At the ωB97M-V/SMD//B3LYP-D4 level, the first transition state in the aqueous oxidation of the Si-Ge bond of SiH2(OH)-Ge(GeH3)3 (a cluster model of SiGe) by peracetic acid (3 further explicit waters, etchant at 1 mol/L, multistep oxidation; at this point: Si-O forms and H transfer) shows a Si(central)–Ge(leaving) Wiberg index of 0.90, an IAO-derived charge of the silicon center of 0.92 e, a net atomic charge of the leaving Ge from IAO population analysis of -0.19 e and a Wiberg bond index of the forming Si–O bond of 0.30.
According to ωB97M-V/SMD//B3LYP-D4, the first intermediate on the reaction path for Si–Ge cleavage by HF<sub>2</sub>⁻(aq) in SiGe modeled as the SiH<sub>2</sub>(GeH<sub>3</sub>)-GeH<sub>3</sub> cluster (3 further explicit waters, etchant at 1 mol/L, associative path; at this point: adduct) has a Si(central)–Ge(leaving) Wiberg index of 0.82, an IAO-derived charge of the silicon center of 0.53 e, a net atomic charge of the leaving Ge from IAO population analysis of 0.05 e and a Si–F Wiberg index for the newly created bond of 0.24.
At the ωB97M-V/SMD//B3LYP-D4 level, the intermediate in the aqueous oxidation of the Si-Ge bond of Si(GeH3)(OH)2-GeH3 (a cluster model of SiGe) by H2O2 with NH3 (3 further explicit waters, etchant at 1 mol/L, its parts already together, multistep oxidation; at this point: adduct) shows a Si(central)–Ge(leaving) Wiberg index of 0.85, an IAO-derived charge of the silicon center of 1.18 e and a net atomic charge of the leaving Ge from IAO population analysis of 0.12 e.
According to ωB97M-V/SMD//B3LYP-D4, the solute SiH(GeH<sub>3</sub>)F-GeH<sub>3</sub> in liquid H2O (reactant state, dash marks the bond to be attacked) has a Si(central)–Ge(leaving) Wiberg index of 0.97, an IAO-derived charge of the silicon center of 0.81 e, a net atomic charge of the leaving Ge from IAO population analysis of 0.21 e, a highest occupied MO energy of -9.451 eV and a LUMO energy (may be a diffuse state) of 0.925 eV.
At the ωB97M-V/SMD//B3LYP-D4 level, the first intermediate in the aqueous cleavage of the Si-Ge bond of Si(GeH3)(OH)2-GeH3 (a cluster model of SiGe) by NH2O⁻ (3 further explicit waters, etchant at 1 mol/L, associative path; at this point: adduct) shows a Si(central)–Ge(leaving) Wiberg index of 0.66, an IAO-derived charge of the silicon center of 1.30 e and a net atomic charge of the leaving Ge from IAO population analysis of -0.07 e.
According to ωB97M-V/SMD//B3LYP-D4, TS1 for Si–Ge bond cleavage in Si(GeH<sub>3</sub>)<sub>3</sub>-GeH<sub>3</sub> (SiGe cluster model) by aqueous OH⁻ (3 further explicit waters, etchant at 1 mol/L, associative path; at this point: Si-O forms) has a Si(central)–Ge(leaving) Wiberg index of 0.85, an IAO-derived charge of the silicon center of 0.18 e, a net atomic charge of the leaving Ge from IAO population analysis of 0.09 e and a Wiberg bond index of the forming Si–O bond of 0.17.
According to ωB97M-V/SMD//B3LYP-D4, the first intermediate in the aqueous cleavage of the Si-Ge bond of Si(OSiH3)(GeH3)2-GeH3 (a cluster model of SiGe under its native oxide) by F⁻ (3 further explicit waters, etchant at 1 mol/L, associative path; at this point: adduct) has a Si(central)–Ge(leaving) Wiberg index of 0.92, an IAO-derived charge of the silicon center of 0.86 e, a net atomic charge of the leaving Ge from IAO population analysis of 0.16 e and a Si–F Wiberg index for the newly created bond of 0.35.
At the ωB97M-V/SMD//B3LYP-D4 level, the intermediate in the aqueous oxidation of the Si-Ge bond of SiH2(GeH3)-GeH3 (a cluster model of SiGe) by ClO⁻ (3 further explicit waters, etchant at 1 mol/L, multistep oxidation; at this point: adduct) shows a Si(central)–Ge(leaving) Wiberg index of 0.78, an IAO-derived charge of the silicon center of 0.53 e, a net atomic charge of the leaving Ge from IAO population analysis of 0.04 e and a Si–O Wiberg index for the newly created bond of 0.34.
At the ωB97M-V/SMD//B3LYP-D4 level, the first intermediate in the aqueous oxidation of the Si-Ge bond of SiH2(OH)-Ge(GeH3)3 (a cluster model of SiGe) by peracetic acid (3 further explicit waters, etchant at 1 mol/L, multistep oxidation; at this point: adduct) shows a Si(central)–Ge(leaving) Wiberg index of 0.87, an IAO-derived charge of the silicon center of 0.95 e and a net atomic charge of the leaving Ge from IAO population analysis of -0.20 e.
At the ωB97M-V/SMD//B3LYP-D4 level, the first intermediate in the aqueous cleavage of the Si-Ge bond of SiH2(GeH3)-GeH3 (a cluster model of SiGe) by HF with acetic acid (3 further explicit waters, etchant at 1 mol/L, its parts already together, associative path; at this point: adduct) shows a Si(central)–Ge(leaving) Wiberg index of 0.76, an IAO-derived charge of the silicon center of 0.60 e, a net atomic charge of the leaving Ge from IAO population analysis of 0.01 e and a Si–F Wiberg index for the newly created bond of 0.30.
According to ωB97M-V/SMD//B3LYP-D4, the second transition state in the aqueous cleavage of the Si-Ge bond of Si(OSiH3)3-GeH3 (a cluster model of SiGe under its native oxide) by HF (3 further explicit waters, etchant at 1 mol/L, associative path; at this point: Si-Ge breaks) has a Si(central)–Ge(leaving) Wiberg index of 0.34, an IAO-derived charge of the silicon center of 1.85 e and a net atomic charge of the leaving Ge from IAO population analysis of -0.26 e.
According to ωB97M-V/SMD//B3LYP-D4, INT2 for Si–Ge cleavage by HF in the SiGe cluster model SiH(GeH<sub>3</sub>)(SiH<sub>3</sub>)-GeH<sub>3</sub> in aqueous solution (3 further explicit waters, etchant at 1 mol/L, associative path; at this point: with the bond broken and a new group on the center) has a Si(central)–Ge(leaving) Wiberg index of 0.06, an IAO-derived charge of the silicon center of 0.72 e, a net atomic charge of the leaving Ge from IAO population analysis of -0.25 e and a Si–F Wiberg index for the newly created bond of 0.55.
At the ωB97M-V/SMD//B3LYP-D4 level, the second intermediate in the aqueous oxidation of the Si-Ge bond of Si(SiH3)2(OH)-GeH3 (a cluster model of SiGe) by H2O2 (3 further explicit waters, etchant at 1 mol/L, multistep oxidation; at this point: adduct) shows a Si(central)–Ge(leaving) Wiberg index of 0.75, an IAO-derived charge of the silicon center of 0.68 e and a net atomic charge of the leaving Ge from IAO population analysis of 0.06 e.
According to ωB97M-V/SMD//B3LYP-D4, the first transition state in the aqueous cleavage of the Si-Ge bond of Si(SiH3)2(OH)-GeH3 (a cluster model of SiGe) by OH⁻ (3 further explicit waters, etchant at 1 mol/L, direct path with no adduct; at this point: Si-O forms and Si-Ge breaks) has a Si(central)–Ge(leaving) Wiberg index of 0.88, an IAO-derived charge of the silicon center of 0.64 e, a net atomic charge of the leaving Ge from IAO population analysis of 0.12 e and a Wiberg bond index of the forming Si–O bond of 0.12.
At the ωB97M-V/SMD//B3LYP-D4 level, the intermediate in the aqueous oxidation of the Si-Ge bond of Si(GeH3)(OH)2-GeH3 (a cluster model of SiGe) by ClO⁻ (3 further explicit waters, etchant at 1 mol/L, multistep oxidation; at this point: adduct) shows a Si(central)–Ge(leaving) Wiberg index of 0.83, an IAO-derived charge of the silicon center of 1.19 e and a net atomic charge of the leaving Ge from IAO population analysis of 0.12 e.
According to ωB97M-V/SMD//B3LYP-D4, the second transition state in the aqueous oxidation of the Si-Ge bond of Si(SiH3)2(OH)-GeH3 (a cluster model of SiGe) by peracetic acid (3 further explicit waters, etchant at 1 mol/L, multistep oxidation; at this point: Ge-O forms, Si-Ge breaks and O-O breaks) has a Si(central)–Ge(leaving) Wiberg index of 0.77, an IAO-derived charge of the silicon center of 0.78 e and a net atomic charge of the leaving Ge from IAO population analysis of 0.15 e.
At the ωB97M-V/SMD//B3LYP-D4 level, TS1 for Si–Ge bond cleavage in SiF<sub>3</sub>-GeH<sub>3</sub> (SiGe cluster model) by aqueous HF<sub>2</sub>⁻ (3 further explicit waters, etchant at 1 mol/L, associative path; at this point: Si-F forms) shows a Si(central)–Ge(leaving) Wiberg index of 0.93, an IAO-derived charge of the silicon center of 1.67 e, a net atomic charge of the leaving Ge from IAO population analysis of 0.19 e and a Wiberg bond index of the forming Si–F bond of 0.15.
According to ωB97M-V/SMD//B3LYP-D4, the third transition state for cleavage of the Si–Ge bond in the SiGe cluster model SiF<sub>3</sub>-GeH<sub>3</sub> by OH⁻ in aqueous solution (3 further explicit waters, etchant at 1 mol/L, associative path; at this point: Si-Ge breaks) has a Si(central)–Ge(leaving) Wiberg index of 0.18, an IAO-derived charge of the silicon center of 2.04 e and a net atomic charge of the leaving Ge from IAO population analysis of -0.34 e.
According to ωB97M-V/SMD//B3LYP-D4, the second transition state for Si–Ge bond cleavage in SiH(OH)<sub>2</sub>-GeH<sub>3</sub> (SiGe cluster model) by HF in aqueous solution (3 further explicit waters, etchant at 1 mol/L, associative path; at this point: Si-Ge breaks) has a Si(central)–Ge(leaving) Wiberg index of 0.24, an IAO-derived charge of the silicon center of 1.66 e and a net atomic charge of the leaving Ge from IAO population analysis of -0.36 e.
According to ωB97M-V/SMD//B3LYP-D4, the first intermediate on the reaction path for Si–Ge cleavage by HF<sub>2</sub>⁻(aq) in SiGe modeled as the Si(GeH<sub>3</sub>)(OH)<sub>2</sub>-GeH<sub>3</sub> cluster (no further explicit waters, etchant at 1 mol/L, associative path; at this point: adduct) has a Si(central)–Ge(leaving) Wiberg index of 0.88, an IAO-derived charge of the silicon center of 1.24 e, a net atomic charge of the leaving Ge from IAO population analysis of 0.12 e and a Si–F Wiberg index for the newly created bond of 0.42.
According to ωB97M-V/SMD//B3LYP-D4, aqueous SiH2F-GeH3 (before any attack on the bond shown by the dash) has a Si(central)–Ge(leaving) Wiberg index of 0.97, an IAO-derived charge of the silicon center of 0.96 e, a net atomic charge of the leaving Ge from IAO population analysis of 0.20 e, a highest occupied MO energy of -10.091 eV and a LUMO energy (may be a diffuse state) of 0.988 eV.
At the ωB97M-V/SMD//B3LYP-D4 level, the first intermediate in the aqueous cleavage of the Si-Ge bond of SiH(SiH3)2-GeH3 (a cluster model of SiGe) by F⁻ (3 further explicit waters, etchant at 1 mol/L, associative path; at this point: adduct) shows a Si(central)–Ge(leaving) Wiberg index of 0.77, an IAO-derived charge of the silicon center of 0.35 e, a net atomic charge of the leaving Ge from IAO population analysis of 0.01 e and a Si–F Wiberg index for the newly created bond of 0.24.
According to ωB97M-V/SMD//B3LYP-D4, the intermediate in the aqueous oxidation of the Si-Ge bond of Si(GeH3)(OH)2-GeH3 (a cluster model of SiGe) by H2O2 (3 further explicit waters, etchant at 1 mol/L, multistep oxidation; at this point: adduct) has a Si(central)–Ge(leaving) Wiberg index of 0.85, an IAO-derived charge of the silicon center of 1.19 e and a net atomic charge of the leaving Ge from IAO population analysis of 0.14 e.
According to ωB97M-V/SMD//B3LYP-D4, the solute SiH<sub>2</sub>(OH)-Ge(SiH<sub>3</sub>)<sub>3</sub> in liquid H2O (reactant state, dash marks the bond to be attacked) has a Si(central)–Ge(leaving) Wiberg index of 0.93, an IAO-derived charge of the silicon center of 0.94 e, a net atomic charge of the leaving Ge from IAO population analysis of -0.36 e, a highest occupied MO energy of -9.314 eV and a LUMO energy (may be a diffuse state) of 0.685 eV.